isolated Rh⁰–Cd⁰ atom pair, lowest electronic state found, head-on collision, by centre-of-mass energy; scalar-relativistic LDA (remark: not checked against measurements); apsis of the collision at 1 eV 1.968 Å; apsis of the collision at 3 eV 1.866 Å; apsis of the collision at 10 eV 1.679 Å; apsis of the collision at 30 eV 1.458 Å; apsis of the collision at 100 eV 1.188 Å; apsis of the collision at 300 eV 0.937 Å
isolated Ca⁰–Xe⁰ atom pair, lowest electronic state found, head-on collision, by centre-of-mass energy; scalar-relativistic LDA (remark: not checked against measurements); apsis of the collision at 1000 eV 0.608 Å; apsis of the collision at 3000 eV 0.4182 Å
isolated Mn⁰–As⁰ atom pair, lowest electronic state found, head-on collision, by centre-of-mass energy; scalar-relativistic MP2 (remark: not checked against measurements); apsis of the collision at 1 eV 1.963 Å; apsis of the collision at 3 eV 1.794 Å; apsis of the collision at 10 eV 1.521 Å; apsis of the collision at 300 eV 0.782 Å; apsis of the collision at 1000 eV 0.545 Å
isolated Cd⁰–Au⁰ atom pair, lowest electronic state found, head-on collision, by centre-of-mass energy; scalar-relativistic Hartree-Fock (remark: not checked against measurements); apsis of the collision at 1000 eV 0.755 Å; apsis of the collision at 3000 eV 0.555 Å
isolated Si⁰–Zn⁰ atom pair, lowest electronic state found, head-on collision, by centre-of-mass energy; scalar-relativistic PBE0 (remark: not checked against measurements); apsis of the collision at 1 eV 1.818 Å; apsis of the collision at 3 eV 1.674 Å; apsis of the collision at 10 eV 1.436 Å; apsis of the collision at 30 eV 1.170 Å; apsis of the collision at 100 eV 0.895 Å; apsis of the collision at 300 eV 0.686 Å
isolated Mo⁰–Bi⁰ atom pair, lowest electronic state found, head-on collision, by centre-of-mass energy; scalar-relativistic LDA (remark: not checked against measurements); apsis of the collision at 300 eV 0.999 Å; apsis of the collision at 1000 eV 0.748 Å; apsis of the collision at 3000 eV 0.546 Å
isolated Al⁰–Cu⁰ atom pair, lowest electronic state found, head-on collision, by centre-of-mass energy; scalar-relativistic PBE0 (remark: not checked against measurements); apsis of the collision at 1000 eV 0.4514 Å; apsis of the collision at 3000 eV 0.2994 Å
isolated Mn⁰–Ir⁰ atom pair, lowest electronic state found, head-on collision, by centre-of-mass energy; scalar-relativistic ωB97M-V (remark: not checked against measurements); apsis of the collision at 300 eV 0.853 Å; apsis of the collision at 1000 eV 0.643 Å; apsis of the collision at 3000 eV 0.4651 Å
isolated Kr⁰–Cd⁰ atom pair, lowest electronic state found, head-on collision, by centre-of-mass energy; scalar-relativistic CCSD(T) (remark: not checked against measurements); apsis of the collision at 1 eV 2.572 Å; apsis of the collision at 3 eV 2.187 Å; apsis of the collision at 10 eV 1.801 Å; apsis of the collision at 30 eV 1.484 Å; apsis of the collision at 100 eV 1.167 Å; apsis of the collision at 300 eV 0.918 Å
isolated N⁰–Pt⁰ atom pair, lowest electronic state found, head-on collision, by centre-of-mass energy; scalar-relativistic r2SCAN (remark: not checked against measurements); apsis of the collision at 300 eV 0.671 Å; apsis of the collision at 1000 eV 0.4704 Å; apsis of the collision at 3000 eV 0.3165 Å
isolated He⁰–B⁰ atom pair, lowest electronic state found, head-on collision, by centre-of-mass energy; scalar-relativistic ωB97M-V (remark: not checked against measurements); apsis of the collision at 1000 eV 0.0920 Å
isolated V⁰–Ba⁰ atom pair, lowest electronic state found, head-on collision, by centre-of-mass energy; scalar-relativistic Hartree-Fock (remark: not checked against measurements); apsis of the collision at 3 eV 2.238 Å; apsis of the collision at 10 eV 1.794 Å; apsis of the collision at 30 eV 1.469 Å; apsis of the collision at 100 eV 1.143 Å; apsis of the collision at 300 eV 0.878 Å; apsis of the collision at 1000 eV 0.617 Å